HSE06 run on Ca2SnGeSe4 (P2/m), -2.25% biaxial strain in the (001) plane (remark: without LO-TO splitting) finished: highest zone-center phonon = 228 cm-1
PBEsol run on trigonal TaV2W3C3 (P3m1) finished: volume = 12.0 Å³/atom
r2SCAN run on rhombohedral MnAlO3 (R-3) (remark: not the ground state) finished: magnetic moment = 0.80 μB/atom
r2SCAN run on cubic Al4SbBi3 (P-43m) finished: volume = 31.5 Å³/atom
HSE03+SOC run on tetragonal V2Se (P4/nmm) finished: computed band gap = 0.00 eV
HSE06 run on rhombohedral Ca2PtSe (R-3m) finished: computed band gap = 1.39 eV
PET-MAD-S 1.6 (machine-learned potential) run on Rb2AlGaSiGe (Cm) finished: shear modulus (Hill average) = 24.29 GPa, Young's modulus (Hill average) = 58.62 GPa, highest zone-centre vibration of the computed cell = 428.6 cm⁻¹, energy of mixing from Rb2Ga2SiGe and Rb2Al2SiGe in the P-6m2 structure = 0.677 meV/atom, Poisson's ratio (Hill average) = 0.206, longitudinal speed of sound in a polycrystal = 4.385 km/s
DD-PBE0 run on tetragonal Zn2STe (P-4m2), -1.6% uniaxial deformation along [001] finished: computed smallest direct gap = 1.809 eV
BEEF-vdW run on Sc4In2GaN7 (R3m) finished: hole mass (harmonic mean over directions) = 0.480 m_e
WC run on tetragonal YPd5Sn (P4/mmm) finished: computed band gap = 0.00 eV
PET-OMAD-S+D3(BJ) (machine-learned potential) run on wurtzite magnesium telluride, biaxially strained by -0.75% in the (0001) plane finished: lowest optical phonon at the zone centre (negative if imaginary) = 27.77 cm⁻¹, mean lattice thermal conductivity at 300 K = 6.119 W/(m K), lattice thermal conductivity across the c axis at 300 K = 5.691 W/(m K), lattice thermal conductivity along the c axis at 300 K = 6.973 W/(m K), mean lattice thermal conductivity at 300 K with a single isotope of each element = 6.311 W/(m K)
HISS run on Hf2ZrIn3 (Cmmm) finished: computed band gap = 0.00 eV
r2SCAN run on cubic LiCaZrAu (F-43m) finished: formation energy = -0.18 eV/atom
PET-OMat-S (machine-learned potential) run on orthorhombic IrInS (Pmn21) finished: formation energy = -0.27 eV/atom
PBEsol run on triclinic Zn2PbSiSbP3 (P1) finished: volume = 22.9 Å³/atom
r2SCAN run on tetragonal TiZnIn2 (P4/mmm), lattice fixed to that of ScZnIn2 finished: resistivity from phonons at 300 K (in the basal plane) = 16.07 μΩ cm, resistivity from phonons at 300 K (along c) = 15.38 μΩ cm, electron-phonon coupling constant λ = 0.227, electrons' mean free path at 300 K = 11.93 nm
r2SCAN run on tetragonal YCuInGa4 (P4/mmm) finished: density of states within about 0.2 eV of the Fermi level = 0.360 states/eV per atom
HSEsol run on orthorhombic TiGe (Imm2), lattice fixed to that of SnGe finished: magnetic moment = 0.75 μB/atom
PBEsol run on In2Sc3N5 (R3m) finished: electron effective mass = 0.24 m_e
r2SCAN run on In2Al2PAs3 (P3m1), +2.4% biaxial strain in the (10-10) plane, other dimensions held (remark: without LO-TO splitting) finished: highest zone-center phonon = 399 cm-1
MACE-MPA-0 (machine-learned potential) run on orthorhombic La3P2Se (Immm), lattice fixed to that of La3P2S (remark: without LO-TO splitting) finished: highest zone-center phonon = 248 cm-1
r2SCAN run on orthorhombic HfSi2GeSe8 (Cmm2) finished: density of states within about 0.4 eV of the Fermi level = 0.354 states/eV per atom
PET-OMat-S (machine-learned potential) run on monoclinic silver diphosphide (P21/c), (100)-plane biaxial strain: +2%, cell clamped out of plane finished: energy relative to the unstrained cell = 6.765 meV/atom, mean in-plane stress, positive in tension = 2.730 GPa
PET-MAD-S 1.6 (machine-learned potential) run on Ba2SbH (P4/nmm) finished: volume = 32.2 Å³/atom